Task: estimate the HISS + transition-state theory with r²SCAN prefactors result for amorphous Ga-Zn-O (Ga:Zn = 5:1) containing one interstitial H2 molecule (averaged over void-adjacent sites) (remark: a learned potential made the glass; not checked against measurements).
Answer: log10 of the lowest-barrier hop's rate per second (charge 0, H2 moves to another place, at 100 °C) -0.2, log10 of the lowest-barrier hop's rate per second (charge 0, H2 moves to another place, at 250 °C) 3.4 and log10 of the lowest-barrier hop's rate per second (charge 0, H2 moves to another place, at 400 °C) 5.3

Task: estimate the HSE06 + transition-state theory with r²SCAN prefactors result for H_i in a-In-Ga-Zn-O (In:Ga:Zn = 1:3:6) (averaged over sites) (remark: a learned potential made the glass; not checked against measurements).
Answer: log10 of the lowest-barrier hop's rate per second (charge +1, the proton moves to another O, at 100 °C) 4.5, log10 of the lowest-barrier hop's rate per second (charge +1, the proton moves to another O, at 250 °C) 7.0 and log10 of the lowest-barrier hop's rate per second (charge +1, the proton moves to another O, at 400 °C) 8.4

Q: What does HSE06 + transition-state theory with r²SCAN prefactors give for a H2 molecule at an interstitial site in amorphous InGaZnO with an In:Ga:Zn ratio of 2:1:2 (averaged over void-adjacent sites) (remark: a learned potential made the glass; not checked against measurements)?
A: The log10 of the lowest-barrier hop's rate per second (charge 0, from H2 to one H on metal and a hydroxyl, at 100 °C) is 7.6, the log10 of the lowest-barrier hop's rate per second (charge 0, from H2 to one H on metal and a hydroxyl, at 250 °C) is 8.9 and the log10 of the lowest-barrier hop's rate per second (charge 0, from H2 to one H on metal and a hydroxyl, at 400 °C) is 9.6.

Q: What does DD-PBE0 + transition-state theory with r²SCAN prefactors give for V_O filled by two H in low-density amorphous InGaZnO4 (mass density 4.75 g/cm³) (averaged over sites) (remark: a learned potential made the glass; not checked against measurements; a larger cell would probably lower r2SCAN's barrier at some sites)?
A: The log10 of the lowest-barrier hop's rate per second (charge 0, from two H on metals to one H on metal and a hydroxyl, at 100 °C) is -5.9, the log10 of the lowest-barrier hop's rate per second (charge 0, from two H on metals to one H on metal and a hydroxyl, at 250 °C) is -0.4 and the log10 of the lowest-barrier hop's rate per second (charge 0, from two H on metals to one H on metal and a hydroxyl, at 400 °C) is 2.7.